With HSE06 on r²SCAN geometries, we obtain for an O atom (bonded to 1 In and 2 Ga at 1.85 to 2.06 Å) in amorphous indium gallium oxide with an atomic In:Ga ratio of 1:2 (defect-free, quenched sample 5) (remark: such values missed their lab check; a learned potential made the glass) a ¹⁷O C_Q of 6.96 MHz.
Calculations on an O atom (bonded to 1 In, 1 Ga and 1 Zn; to 2 In, 1 Ga and 1 Zn without the defect; 1.70 Å from the defect) at interstitial H (charge -1; as a hydroxyl; nearest metals Zn at 2.4 Å, Zn at 2.5 Å, Ga at 2.5 Å, In at 2.8 Å and Ga at 3.0 Å) in amorphous In-Ga-Zn-O (In:Ga:Zn = 2:1:3) with LAK on r²SCAN geometries (remark: such values missed their lab check; a learned potential made the glass; metals trap two of the electrons, and in HSE06 such forms are almost never as stable as charge +1; includes a lasting rearrangement of the glass) yield a ¹⁷O C_Q of 2.01 MHz.
With HSE06 on r²SCAN geometries, we obtain for an O atom (bonded to 4 Zn at 1.95 to 2.02 Å) in amorphous In-Ga-Zn-O (In:Ga:Zn = 1:1:4) (defect-free, quenched sample 6) (remark: such values missed their lab check; a learned potential made the glass) a ¹⁷O C_Q of 1.97 MHz.
Calculations on an O atom (bonded to 1 Ga and 3 Zn; 3.29 Å from the defect) at an O vacancy (charge +2; the missing O was bonded to 4 Zn; nearest metals Zn at 2.1 Å, Zn at 2.6 Å, Zn at 2.8 Å, Zn at 2.9 Å and Ga at 3.5 Å) in amorphous In-Ga-Zn oxide (In:Ga:Zn = 1:3:6) with HSE06 on r²SCAN geometries (remark: such values missed their lab check; a learned potential made the glass) yield a ¹⁷O C_Q of 1.63 MHz.
With HSE06 on r²SCAN geometries, we obtain for an O atom (bonded to 2 In and 1 Zn; 3.80 Å from the defect) at an O vacancy (charge 0; the missing O was bonded to 3 In and 1 Zn; nearest metals In at 1.8 Å, In at 2.1 Å, Zn at 2.4 Å, In at 2.4 Å and Ga at 2.9 Å) in amorphous In-Ga-Zn-O (In:Ga:Zn = 3:1:1) (remark: such values missed their lab check; a learned potential made the glass) a ¹⁷O C_Q of 5.54 MHz.
Calculations on an O atom (bonded to 2 In and 1 Ga; 2.87 Å from the defect) at interstitial H (charge -1; as H on metal; nearest metals Zn at 1.7 Å, In at 2.0 Å, Ga at 3.0 Å, In at 3.3 Å and Zn at 3.4 Å) in amorphous In-Ga-Zn-O (In:Ga:Zn = 3:2:1) with r2SCAN (remark: such values missed their lab check; a learned potential made the glass; usually not the lowest form at this charge; includes a lasting rearrangement of the glass) yield a ¹⁷O C_Q of 4.96 MHz and an electric field gradient asymmetry parameter of 0.24.
Calculations on an O atom (bonded to 3 Ga at 1.85 to 1.98 Å) in amorphous indium gallium oxide with an atomic In:Ga ratio of 1:5 (defect-free, quenched sample 8) with HSE06 on r²SCAN geometries (remark: such values missed their lab check; a learned potential made the glass) yield a ¹⁷O C_Q of 5.42 MHz.
Calculations on an O atom (bonded to 1 In and 2 Ga; 3.50 Å from the defect) at an O vacancy (charge 0; the missing O was bonded to 3 In and 1 Ga; nearest metals In at 1.7 Å, In at 2.0 Å, In at 2.4 Å, Ga at 2.4 Å and Ga at 3.4 Å) in amorphous indium gallium oxide with an atomic In:Ga ratio of 1:1 with HSE06 on r²SCAN geometries (remark: such values missed their lab check; a learned potential made the glass) yield a ¹⁷O C_Q of 5.21 MHz.